Calculations on AgPdZr (space group No. 129) with r2SCAN yield a near-Fermi-level density of states (DOS, window half-width ≈ 0.4 eV) of 0.598 states/eV per atom.
Calculations on Rh12CoNi3 (space group P4/mmm) with HSE12s yield a near-Fermi-level density of states (DOS, window half-width ≈ 0.4 eV) of 0.530 states/eV per atom, a spin polarization near EF of -55.29 % and a maximum spin magnetic moment on a single atom of 2.335 Bohr magnetons.
Calculations on a neutral Sb vacancy defect (VSb) in AuSrSbSe3 (space group No. 11) (24-atom host supercell) with PBEsol yield a near-Fermi-level density of states (DOS, window half-width ≈ 0.4 eV) of 0.351 states/eV per atom.
With PBEsol, we obtain for Gd substituting for Y in ThSi2-type YSi2 (space group I41/amd) (1 in 10) a near-Fermi-level density of states (DOS, window half-width ≈ 0.4 eV) of 0.454 states/eV per atom, a spin polarization near EF of -5.06 %, a total spin magnetic moment of the cell of 6.753 Bohr magnetons and a maximum spin magnetic moment on a single atom of 6.917 Bohr magnetons.
With r2SCAN, we obtain for GeSiO4 (space group Cc) an electron band mass of 0.51 mₑ.
Calculations on an isolated sheet of ordered Zr0.5Ti0.5I2 with r2SCAN yield an EA of 3.98 eV.
With r2SCAN, we obtain for BiLa4Sb2Te (space group No. 2) a near-Fermi-level density of states (DOS, window half-width ≈ 0.4 eV) of 0.334 states/eV per atom.
With HSE06, we obtain for a slab cut parallel to the (10-10) plane of AlHf2B6 (~9 Å slab cut parallel to the {11-20} planes of the hexagonal parent structure) a calculated energy gap of 0.00 eV.
Calculations on Zr3SiS8 (space group P-3m1) with r2SCAN+D3(BJ) yield a cell volume per atom of 21.7 A^3/atom.
With MS-B86bl, we obtain for a (001) film of Nb8Pd (about 14 Å thick ({110} on the underlying cubic axes), with Zr for the outermost Nb) a near-Fermi-level density of states (DOS, window half-width ≈ 0.2 eV) of 1.391 states/eV per atom.
Calculations on the (1 0 0) facet of AgScSrTe3 (space group No. 11) (d_slab = 16.2 Å) with HISS+SOC yield a calculated minimum direct band gap of 1.492 eV.
With HSE06, we obtain for the (010) surface of MgCd3Te4 (space group Cm) (6.9 Å film) a mean nearest-neighbour distance of 2.771 Å, a slab thickness between the outermost nuclei of 4.978 Å and a smallest interatomic separation of 2.729 Å.
Calculations on In2MgSr8 (space group No. 71) with r2SCAN+D3(BJ) yield a cell volume per atom of 40.9 A^3/atom.
With r2SCAN, we obtain for the (11-20) facet of Bi2Sn2Cu3Au (space group No. 156) (d_slab = 8.6 Å) a surface energy per unit area of 0.67 J/m².
Calculations on a neutral O vacancy defect (VO) (1-fold site) in lead titanate (PbTiO3) (space group No. 11) (30-atom supercell, referenced to the pure elements) with MACE-MPA-0 (machine-learned potential) yield a formation energy E_f of 4.80 eV.
With r2SCAN, we obtain for the (11-20) surface of SmPdP (space group P63/mmc) (4.1 Å film) a work function φ of 3.79 eV.